When IrRuZrSc (F$\bar{4}$3m) is calculated with HSE06 (remark: doubtful), the average v$_{F}$ is 4.407 10⁵ m/s. When CuSi (Immm) (pressurized to 7.5 GPa) is calculated with r2SCAN (remark: doubtful), the average v$_{F}$ is 8.458 10⁵ m/s.